At the r2SCAN+rVV10 level, the reaction B-O-H* + ZnEt2 → B-O-ZnEt* + C2H6 (next cycle's ligand exchange; following O-H* + BCl3 → O-BCl2* + HCl and then O-BCl2* + H2O → O-BCl(OH)* + HCl and then O-BCl(OH)* + H2O → O-B(OH)2* + HCl; the grafted B is bonded to one O of the surface) on α-cristobalite SiO₂(101) with a single-silanol density of 4.9 nm⁻² (in-plane supercell area of 1.63 nm²) (remark: not checked against measurements) shows a ΔE_ads of the pre-reaction complex (negative when bound) of -0.71 eV, an overall reaction energy ΔE (isolated reactants → isolated products) of -1.54 eV, a reaction energy from separated reactants to separated products at the most favorable site found of -1.64 eV, a pre-desorption reaction energy E_rxn (vs. separated reactants) of -1.74 eV and an energy of desorption of the volatile reaction product of 0.19 eV.